Calculated properties

atomic H adsorbed on Al-terminated θ-CuAl2(001) precovered with 3.8 (Cp) per nm², in-plane cell area 1.83 nm² by optB88-vdW//rev-vdW-DF2 (remark: the same calculation in rev-vdW-DF2 missed its lab check on clean surfaces; the surface itself rearranges; the search may have missed a lower arrangement of the layer) => formation energy referenced to gas-phase H2 -0.26 eV
adsorbed Re4 cluster on the basal plane of monolayer 1T-HfS2, lowest-energy geometry found, no chemical reaction with the support by rev-vdW-DF2 (remark: the same calculation in r2SCAN+rVV10 missed its lab check; rests on an intact structure that is metastable against reacting with the surface; a cluster reacted with the surface in this method; the flat form isn't level) => E_b/n relative to isolated adatoms (positive = attractive) 0.69 eV, ΔE per atom relative to bulk metal 3.11 eV, energy released per atom on forming the adsorbed cluster from free gas-phase atoms (positive if exothermic) 4.97 eV, E_2 + E_2 − E_N (adsorbed clusters, N the total number of atoms) 3.75 eV
antipolar o-ZrO2 (Pbca) with 6.25% of cation sites occupied by Si and 6.25% by Ti, zero pressure, one Zr28Si2Ti2O64 SQS by r2SCAN meta-GGA (remark: not checked against measurements) => smallest pseudocubic lattice constant 4.995 angstrom, intermediate pseudocubic lattice constant 5.089 angstrom, longest pseudocubic lattice constant 5.215 angstrom
amorphous InZnO_x (In/Zn = 2/1), O atom (bonded to 2 In and 1 Zn; 3.30 Å from the defect) at an O vacancy holding one H (charge -1; as H on metal; the missing O was bonded to 3 In and 1 Zn; nearest metals In at 1.8 Å, In at 2.3 Å, Zn at 2.7 Å, In at 3.7 Å and In at 3.8 Å) by HSE06 on r2SCAN geometries (remark: such values missed their lab check; a learned potential made the glass; it may ionize in a larger cell; metals trap two of the electrons, and in HSE06 such forms are almost never as stable as charge +1) => ¹⁷O quadrupole coupling constant (C_Q) 4.30 MHz
C2H4 at the θ-TaN(0001) surface, fully NH-terminated on the next N sites, not dissociated, surface concentration 1.12E14 cm-2 by r2SCAN+rVV10 (remark: an idealized termination) => net charge of the adsorbed species by Bader partitioning -0.01 e, adsorbate-induced work-function shift, Δφ 0.01 eV
bare Ir(111), ordered monolayer of the alcohol C18H38O (R-OH → RO* + ½ H2, R = octadecyl), 3.93 molecules per nm², 1 per cell by rev-vdW-DF2 (remark: this kind of calculation missed its lab check; such changes were mostly too negative) => work function change upon coating -1.29 eV
α-quartz SiO2 (P3_221), carbon-on-silicon substitution neighboring an oxygen vacancy, spin state with total moment 0 μB for defect charge +2 and 1 μB for defect charge +1, metastable form of the defect at charge +2 by DD-r2SCAN (remark: one charge is never the lowest (negative U)) => ΔQ (+2/+1) 3.70 amu^½ Å, largest shift in atomic position between the relaxed +2 and +1 charge states 0.60 angstrom
hexagonal BN, carbon-on-boron substitution neighboring hydrogen at an interstitial site, at the measured lattice, charge +1, spin 1/2, about C3v symmetry, nucleus: B with 3 N at 1.44 to 1.46 Å, 4.59 Å from the atom with the most spin, mean of 3 alike by PBEsol on HSE06 geometries (remark: this charge is never the stable one) => ¹¹B Fermi contact term A_iso -1.30 MHz, dipolar hyperfine coupling T of ¹¹B (A∥ = a_iso + 2T) 0.34 MHz, ¹¹B nuclear quadrupole coupling eQV_zz/h 3.43 MHz, site spin magnetisation (Voronoi-cell integration) 0.001 electrons